hexagonal CoSe (cobalt(II) selenide) in P6₃/mmc, uniaxially strained by +1% along [0001] by LDA → density of states within about 0.2 eV of the Fermi level 0.943 states/eV per atom
trigonal Zr₃Mo₄CrN₈ in P3m1, uniaxially strained by +0.8% along [0001] by PBEsol (remark: doubtful) → volume 10 Å³ per atom
trigonal Fe₂Co₇Ni in P3m1 by PW91 → density of states within about 0.2 eV of the Fermi level 1.012 states/eV per atom, spin polarisation near the Fermi level -58.57 %, largest spin moment on one atom 2.406 μB
tetragonal CdSnO₂ in P4mm by PBE+D3(BJ) → lattice constant a 3.950 Å, density 6.542 g/cm³, mean distance to the nearest neighbour 2.214 Å
tetragonal Sr₂MoCrO₆ in P4/mmm, biaxially strained by -1% in the (001) plane by LDA (remark: not the ground state) → magnetic moment 0.2 μB per atom
3R-WS2 in R3m, at 3 GPa by LDA → computed smallest direct gap 1.982 eV; vs expt.: WS2 (3R, R3m) at ambient pressure: smallest direct gap = 2.06 eV (77 K, A exciton transition energy, exciton binding not added)
trigonal SnSi₅ in P3m1 by GFN1-xTB (tight binding) → volume 23 Å³ per atom
NbWAl10 in P312 by rVV10 (remark: doubtful: it includes the strain energy of another functional's geometry) → formation energy -0.2 eV per atom
monoclinic Li₄NiPdAs₄ in C2/m, biaxially strained by -0.5% in the (001) plane by LDA → volume 16 Å³ per atom
rhombohedral Co₃NiSi₄ in R3, biaxially strained by +0.75% in the (0001) plane by CHGNet 0.3.0 (machine-learned potential) → volume 11 Å³ per atom
orthorhombic CoPtSi₂ in Pmn2₁ by PBE → formation energy -0.6 eV per atom
TiSn3S8 in R-3m by MACE-MPA-0 (machine-learned potential) → elastic constant C44 22.89 GPa, Poisson's ratio (Hill average) 0.267, longitudinal speed of sound in a polycrystal 4.581 km/s, transverse speed of sound in a polycrystal 2.583 km/s, elastic Debye temperature 301.1 K
Sn₂GeMgO₄, 2D sheet, +1.6% uniaxial strain along the shortest lattice vector, other dimensions fixed by PBEsol → computed smallest direct gap 2.536 eV
rhombohedral Cd₂SeTe in R3m by WC → energy relative to the P3m1 structure -2.18 meV/atom
MgLu2O4 in I4/mmm, at 1.5 GPa by LDA (remark: without LO-TO splitting) → highest zone-center phonon 973 cm⁻¹
LiAuO in Cmme by PBEsol → hole mass (harmonic mean over directions) 0.386 m_e, shear modulus (Hill average) 10.53 GPa, Young's modulus (Hill average) 30.07 GPa, Poisson's ratio (Hill average) 0.428, longitudinal speed of sound in a polycrystal 3.144 km/s